Calculated properties

[r2SCAN+U] monoclinic Cs₂F₆LiNi [C2/m]: formation energy from the elements = -2.7 eV/atom
[r²SCAN] cubic GdTl₃ [Pm3̄m]: maximum atomic magnetic moment μ_max = 7.23 Bohr magnetons, magnetisation μ0M = 0.00 T, absolute value of the spin polarization at EF = 0.0 %, min(E_non-FM) − EFM = -9 meV per magnetic atom
[PBEsol] tetragonal K₃N₃O [P4/mbm], compare: mixture: volume calculated with the PBEsol functional = 20.60 Å³/atom, energy of formation ΔEf (GGA-PBEsol) = -0.559 eV/atom
[r2SCAN+U] Mn2CrCl6 [Pnnm]: mean atomic volume = 23 Å³/atom
[HSE06] rhombohedral AsCu₃S₃ [R3c]: calculated minimum direct band gap = 2.48 eV; vs experimental value: AsCu3S3 (I-43m): band gap 1.0 eV (approximate)
[r²SCAN] orthorhombic Cr₂OsSi₂V₃ [Pmm2]: crystal density = 8.38 g/cm³, E_hull (compound itself excluded from the hull) = 8 meV atom⁻¹, cohesive energy (E_coh) = 5.25 eV/atom, total density of states (TDOS) at EF = 0.52 per eV per atom
[r²SCAN] monoclinic F₃N₄Os [Cc]: crystal density = 4.04 g/cm³, cohesive energy (E_coh) = 4.57 eV/atom
[r²SCAN] hexagonal B₄TaZr [P6/mmm]: formation energy from the elements = -0.9 eV/atom
[PBE] cubic BO₃Sb [P2₁3]: magnetic moment = 0.0 μB/atom
[HSE06] Ac3AlO6 [Cmc21]: formation energy from the elements = -3.4 eV/atom
[r2SCAN+rVV10] orthorhombic As₂CuFeNa₂ [Ibam]: degree of spin polarisation of a current flowing in the best direction = 0.0 %, max. AM spin splitting = 0.00 eV, average altermagnetic (AM) splitting of opposite-spin bands = 0.000 eV
[r²SCAN] orthorhombic Ga₂IrLa [Cmcm], no spin: calculated electronic band gap = 0.0 eV